Simulation summary

[optB86b-vdW] RbAuI₄ (No. 14): formation enthalpy = -0.56 eV per atom
[r2SCAN] Na₂GeReO₆ (No. 14): net magnetic moment μ = 0.10 μB/atom
[PBE] LaTe₂ (No. 189): theoretical density = 6.71 g/cc, formation energy with respect to competing phases = 165 meV atom⁻¹, cohesion energy = 4.26 eV per atom, Fermi-level density of states = 0.66 per eV per atom; vs expt.: LaTe2 (Fe2As structure, P4/nmm): density 6.82 g/cm³
[r2SCAN] VTeSe (No. 156) (remark: the magnetic order is undecided): maximum local moment m_max = 1.41 μB, magnetization = 0.20 T, magnitude of the spin polarization at the Fermi level = 69 %, energetic preference for ferromagnetism over the lowest-lying alternative ordering = 2 meV per magnetic atom